Computed values

With HSE06, we obtain for an N dangling bond (backed by two Si) near the interface of Si3N4 on the polar faces of GaN (2.4 Å into the amorphous Si3N4 from interface 2, the N face, (000-1), of GaN against Si3N4, total charge +1, reaction: N-H + H on an anion → bare N + H2) (remark: one path at one site in one model; not checked against measurements) an energy of the initial configuration referenced to the lone neutral dangling bond, a free H2 molecule and a hole at the GaN VBM of -3.58 eV and a relative TS energy (reference: neutral dangling bond alone + H2 gas + hole at Ev of GaN) of -0.42 eV. Calculations on slip by [0001] on (10-10) in ZnS (P63mc) (between atomic planes 2.20 Å apart) with LDA on r2SCAN geometries (remark: not checked against measurements; a relaxation didn't converge; the crystal came apart on this path, so it's no barrier to slip) yield an unstable SFE with out-of-plane relaxation only of 1653 mJ/m². With harmonic transition-state theory on RPBE//rev-vdW-DF2, we obtain for the reaction Rh(cyclo[CCH2CH2CHCHCH2CH2CH])(acac)* → Rh(acac)* + cyclo[CCH2CH2CHCHCH2CH2CH]* on Rh(211) (acac: acetylacetonate) (remark: the barrier may be far too high, as the path may not begin at the reactant's lowest pose; DFT didn't follow the whole path) a log10(k1/s⁻¹), forward step, T = 200 °C of 10.8, a log10(k1/s⁻¹), forward step, T = 300 °C of 11.5, a log10(k1/s⁻¹), forward step, T = 400 °C of 12.0 and a log10 of the reverse reaction rate per site in s⁻¹ at unit coverages and 300 °C of 6.2. With rev-vdW-DF2, we obtain for the reaction Mo(N(CH3)2)* → Mo* + N(CH3)2* on Si-terminated hexagonal MoSi2(10-11) (remark: the saddle has no imaginary mode on a rigid slab) a transition-state Mo–N bond length for the bond being broken of 3.19 Å, a q_Bader(ads) at the TS of -0.58 e and a ΔE_ZPE‡ for the forward reaction of 0.01 eV.